First-principles data

compound & symmetry & case & theory & remark & result \\
\hline
orthorhombic As$_4$BGaIn$_2$ & Pmm2 & O$_{i}^{0}$ defect, 32-atom cell, chemical potentials of the pure elements & r²SCAN+D3(BJ) & - & defect formation energy -2.49 eV \\
orthorhombic Mg$_5$SSe$_4$ & Imm2 & - & SCAN & doubtful: it includes the strain energy of another functional's geometry & energy of formation -1.48 eV per atom \\
tetragonal Nb$_2$W intermetallic & I4/mmm & (001) surface plane, 19.4-Å-thick slab & HSE03 & doubtful: it includes the strain energy of another functional's geometry & surface energy 2.60 J/m² \\
hexagonal ScPd$_2$Zn$_3$ intermetallic & P6/mmm & Pt$_{Pd}$ defect, 16.7% Pt doping & HSEsol & - & density of states within about 0.4 eV of the Fermi level 0.449 states/eV per atom \\
IrCu2Al3 & P4/mmm & neutral N interstitial, 24-atom cell, from the pure elements & DFT-LDA & doubtful: it includes the strain energy of another functional's geometry & defect formation energy -0.38 eV \\
MgCd2Hg2S5 & Imm2 & neutral S interstitial, 30-atom cell & HSE06 hybrid DFT & - & calculated widest gap near the Fermi level 1.471 eV; calculated gap between filled and empty levels 1.471 eV \\
tetragonal hafnium molybdenum oxide (HfMoO$_4$) & I4$_1$/amd & Sb$_{Mo}$ defect, sublattice concentration 1/4 & r2SCAN meta-GGA & - & lattice constant a 5.025 Å; lattice constant c 10.07 Å; mean distance from the doped site to its 8 nearest neighbours 2.228 Å; change in volume per atom 1.984 % \\
orthorhombic BaF$_4$H$_2$O$_2$Te & Pmn2$_1$ & Al$_{Te}$ defect, sublattice concentration 1/4 & HSE06 hybrid DFT & - & substitution energy -3.93 eV \\
rhombohedral AsLa$_2$P & R$\bar{3}$m & - & PET-OMat-S (machine-learned potential) & - & volume 28.7 Å³ per atom \\
rhombohedral yttrium gallium telluride (Y$_2$GaTe) & R$\bar{3}$m & - & PET-OMAD-S (machine-learned potential) & - & lowest optical phonon at the zone centre (negative if imaginary) 122.5 cm⁻¹ \\
orthorhombic At$_2$Bi$_3$LiO$_4$ & Amm2 & (110) surface plane, 7.9-Å-thick slab & HISS & - & calculated band gap 2.02 eV \\
Pt3Pd5 & R-3m & Ni substituting for Pd (site 3 of 3), 1 in 20 & MS0 & doubtful: the cells may be in different spin or electronic states, so their differences needn't come from the stated change & density of states within about 0.4 eV of the Fermi level 1.352 states/eV per atom \\
In2SbTe & P4/mmm & neutral In vacancy (next to 4 Sb and 2 Te), 32-atom cell, from the pure elements & BEEF-vdW & doubtful: it includes the strain energy of another functional's geometry & defect formation energy 0.75 eV \\
tetragonal Ru$_4$FeGa$_5$ intermetallic & P4/mmm & (110) surface plane, 6.3-Å-thick slab & HSE06 hybrid DFT & - & net moment 0.41 μB per atom \\
monoclinic strontium magnesium telluride (SrMg$_5$Te$_6$) & C2/m & - & HSE06 hybrid DFT & - & calculated band gap 1.56 eV \\
monoclinic Ni$_7$Al$_3$ intermetallic & C2/m & (010) surface plane, 3.6-Å-thick slab & optPBE-vdW & doubtful: it includes the strain energy of another functional's geometry & surface energy 2.06 J/m² \\